Simulation summary

Formula; Space group; Theory; Energy separation from the first inflection point to the first maximum [eV]
S; P3221, #154; DFT-r2SCAN; 0.5